First-principles data

compound	symmetry	system	method	remark	surface energy per unit area [J/m2]
orthorhombic Cd₂MgO₃	Cmc2₁, orthorhombic	(100) surface, film thickness 15.8 Å	GGA-PBEsol	-	0.93
rhombohedral ordered MgS₀.₅Te₀.₅	R3m, rhombohedral	(112̄0) surface, film thickness 12.8 Å	PBEsol+SOC	doubtful: it includes the strain energy of another functional's geometry	0.34
Cd4ZnS4Se	R3m	(11-20) surface, 8.2 Å film	PET-MAD-S 1.6 (machine-learned potential)	-	0.44
Sc4Ag2CuAl	R-3m	(11-20) surface, 11.8 Å film	HISS	doubtful: it includes the strain energy of another functional's geometry	1.36
rhombohedral CoAuS₂	R3̄m, rhombohedral	(101̄0) surface, film thickness 3.8 Å	PET-OMat-S (machine-learned potential)	-	0.68
MgHg2SSe2	Cmc21	(110) surface, 12.6 Å film	HSE	-	0.31
rhombohedral Pb₄MgS₂Se₃	R3m, rhombohedral	(112̄0) surface, film thickness 8.3 Å	vdW-DF2	doubtful: it includes the strain energy of another functional's geometry	0.27
monoclinic Y₂Se₃	C2/c, monoclinic	(010) surface, film thickness 18.0 Å	GGA-PBEsol	-	0.49
Ir2AuZn3	P4/mmm	(110) surface, 6.5 Å film	HSE	doubtful: it includes the strain energy of another functional's geometry	1.62
monoclinic InPt₂SrSb	P2₁/m, monoclinic	(100) surface, film thickness 9.4 Å	PET-MAD-S 1.6 (machine-learned potential)	-	0.76
L12 Pd₃Ti	Pm3̄m, cubic	(311) surface, film thickness 5.8 Å	EAM (force field)	-	1.72
rhombohedral Ni₂Co₂Fe₃	R3m, rhombohedral	(112̄0) surface, film thickness 6.2 Å	PET-OMat-S (machine-learned potential)	-	2.36
orthorhombic Mo₂WTa	Immm, orthorhombic	(010) surface, film thickness 9.0 Å	r²SCAN	-	3.09
tetragonal In₄AuRh	P4/mmm, tetragonal	(101) surface, film thickness 3.7 Å	BLYP	doubtful: it includes the strain energy of another functional's geometry	0.38
CsLiTiF6	P312	(11-20) surface, 5.3 Å film	r²SCAN	-	0.22
tetragonal SnY₅Se₄	I4/m, tetragonal	(100) surface, film thickness 13.7 Å	SevenNet-0 (machine-learned potential)	-	0.66
tetragonal Zn₂ScLa	P4/mmm, tetragonal	(110) surface, film thickness 9.7 Å	r²SCAN	-	1.04
cubic W₃Fe	Fm3̄m, cubic	(110) surface, film thickness 8.7 Å	PET-OMat-S (machine-learned potential)	-	2.72
monoclinic CuScSSe	C2/m, monoclinic	(100) surface, film thickness 12.4 Å	r²SCAN	-	0.39
trigonal Rh₂Ir₇	P3̄1m, trigonal	(112̄0) surface, film thickness 7.0 Å	r²SCAN	-	2.96
hexagonal Al₆MnSi₂	P6̄2m, hexagonal	(101̄0) surface, film thickness 5.9 Å	PBEsol+SOC	-	1.11
Mg2Pt4Pd2B	I4/mmm	(101) surface, 4.6 Å film	r²SCAN	-	1.64
monoclinic Sn₂Ag₃Au₄	C2/m, monoclinic	(110) surface, film thickness 7.7 Å	MACE-MPA-0 (machine-learned potential)	-	0.59
tetragonal USiS	P4/nmm, tetragonal	(100) surface, film thickness 5.6 Å	r²SCAN	doubtful: it includes the strain energy of another functional's geometry	1.42